Formula; Symmetry; System; Functional; Remark; Computed bandgap energy [eV]; expt.
tetragonal AgBGeS4; I-4; -; HSE06; doubtful: two programs disagree under PBEsol; 3.12; -
tetragonal Mg5Pd4Ni; P4/mmm; -; LDA; -; 0.00; -
monoclinic B5NPSb3; Cm; -; r2SCAN; -; 0.00; -
monoclinic SnSO3; P21/m; -; LDA; -; 2.86; -
monoclinic SiO2; P21/c; -; DD-RSH-CAM; -; 11.03; SiO2 (phase not stated): band gap 9.0 eV (indirect)
cubic VRuCoGa; F-43m; -; AM05; -; 0.00; -
tetragonal GeSn2Zn3O6; P4mm; -; DD-r2SCANH; -; 2.63; -
orthorhombic Cd4ZnS4Te; Imm2; -; LDA; -; 0.25; -
tetragonal PuGa; P4/mmm; -; LDA; not the ground state; 0.00; -
tetragonal SrAu4Sb4; I4/m; lattice fixed to that of SrAu4Bi4; SOGGA; -; 0.00; -
MgCd3O4; Cmmm; P2/m order; HSE06; -; 1.34; -
MgMnTeO6; P312; at 8 GPa; DD-r2SCANH; not the ground state; 4.32; -
orthorhombic Zr3GeP; Cmcm; -; HSE06; -; 0.00; -
Pb2SnTiO6; Fm-3m; +2.25% biaxial strain in the (001) plane; HSE06; -; 3.37; -
tetragonal Yb2Sc2O; P4/mmm; 8 GPa; HSE06; 4f levels left out; 0.00; -
orthorhombic InSb; Cmcm; +4.5% shear deformation between [010] and [100]; HSE06; -; 0.00; unstrained InSb (zincblende, F-43m): band gap 0.17 eV (300 K)
monoclinic Pb2H2Cl4; P21/c; -; HSE06; -; 1.39; -
monoclinic Hg2SO4; P2/c; -2.4% strain applied along the [010] axis; HSE06@PBE; -; 2.99; -
Pb5SnZnSe7; R3m; at 6 GPa; r2SCAN; -; 0.00; -
rhombohedral Nb5CN4; R-3m; 10 GPa; HSE06; -; 0.00; -
TaW3Pt2; Cmmm; -; HSE06; -; 0.00; -
hexagonal NbS; P-6m2; +1.5% strain applied along the [1-100] axis; PBEsol+DMFT; -; 0.00; -
In3Al2P2N2As; Pm; +2% uniaxial strain along [001]; HSEsol; -; 0.00; -
trigonal SrCd5Bi4; P-3m1; +0.5% strain applied along the [11-20] axis; PBEsol; -; 0.00; -
orthorhombic Ge2H6O2S; Cmcm; -2.25% strain applied along the [010] axis; evGW0@r2SCAN; -; 5.59; -
orthorhombic CoFeBi2O8; Cmmm; under biaxial strain of +0.75% in the (100) plane; HSE06; -; 0.00; -
orthorhombic LaCoIr; Imma; 20 GPa; PBEsol; -; 0.00; -
tetragonal Tl2GeClBr5; I4mm; -; HSE06; -; 2.00; -
trigonal Sr2NiPtO6; P-3m1; -; HSE06; -; 2.46; -
trigonal AgLi2IrH6; P-3m1; under biaxial strain of -1% in the (0001) plane; LDA; -; 1.70; -
C31H19N3; Cc; -1.5% biaxial strain in the (001) plane; r2SCAN+D3(BJ); -; 2.53; -
YTaO4; Cmc21; +1.5% uniaxial strain along [001]; PBEsol; -; 3.53; unstrained YTaO4 (phase not stated): optical gap 5.1 eV (absorbance spectrum)